When a 2D slab of boron monoselenide (BSe) [Fmm2, #42] (4-layer slab) is calculated with HISS, the computed band-gap energy is 3.45 eV.
When MnSn4Te5 [I4] is calculated with r²SCAN, the unit-cell edge length a is 9.903 Å, the unit-cell parameter c is 6.345 Å, the density is 6.232 g/cm3, the average nearest-neighbor distance is 2.992 Å and the average bond length from Te to its 6 closest atoms is 3.150 Å.
When a (100) slab of Ba2CuN2 [I4/mmm, #139] (slab thickness = 8.0 Å) is calculated with SevenNet-l3i5 (machine-learned potential), the specific surface energy is 0.54 J/m2.
We ran HSE06+D3(BJ) on a neutral V_Hf center (site 3 of 3) in Hf3Se5Sn2Te5 [P1, #1] (30-atom supercell) (remark: doubtful: the cell, or its vacuum, may be too small for this result) and found that its DOS within ~0.4 eV of EF is 0.256 states/eV per atom.
When a Zr_Ta center (site 1 of 2) in MoTa4W5 [P4/mmm, #123] (sublattice concentration 1/16) is calculated with MACE-MPA-0 (machine-learned potential), the substitution energy E_sub is 0.91 eV.
We ran HSE on a (101) slab of Mg2Sn5 [P4/mbm, #127] (slab thickness = 7.7 Å) and found that its DOS within ~0.2 eV of EF is 0.368 states/eV per atom.
When a neutral Co_Ni center in CoNi2Pt9 [P4/mmm, #123] (48-atom supercell) is calculated with GGA-PBEsol, the mean outward displacement of first-shell atoms from the defect site is -0.004 Å and the maximum host-atom displacement is 0.011 Å.
When a Ni_Pd center in 1T-palladium diselenide (sublattice concentration 1/9) is calculated with r²SCAN (remark: doubtful: it includes the strain energy of another functional's geometry), the substitution energy E_sub is 0.04 eV.
When SiTa [P213, #198] is calculated with WC, the DOS within ~0.2 eV of EF is 0.329 states/eV per atom.
When a (10-10) slab of Ca3Ga3GePd2 [P-62m, #189] (slab thickness = 18.8 Å) is calculated with r²SCAN, the specific surface energy is 0.97 J/m2.
We ran rVV10 on Ta2W2MoS10 [Cm] and found that its DOS within ~0.4 eV of EF is 0.264 states/eV per atom.
We ran GGA-PBEsol on dichromium carbide (Cr2C) [R-3m, #166] and found that its V/N is 9.5 Å³/atom.
When a neutral V_C center in CGe4Si [I-4m2, #119] (30-site supercell, all Δμ = 0 relative to the elemental phases) is calculated with r²SCAN, the formation energy is -0.60 eV.
We ran r²SCAN on In4PAsSb2 [Amm2] and found that its density is 5.410 g/cm3, its average nearest-neighbor distance is 2.672 Å, its unit-cell edge length a is 4.441 Å, its unit-cell edge length b is 8.883 Å, its unit-cell parameter c is 12.59 Å and its average bond length from In to its 4 closest atoms is 2.724 Å.
When the (010) surface of In2GaP2Sb [Imm2] (18.8 Å film) is calculated with r²SCAN, the specific surface energy is 0.72 J/m2.
When the (110) surface of Ba2PN3 [Cmcm] (16.4 Å film) is calculated with r²SCAN, the average nearest-neighbor distance is 1.995 Å, the height difference between the highest and lowest nuclei in the film is 16.43 Å and the shortest interatomic distance d_min is 1.590 Å.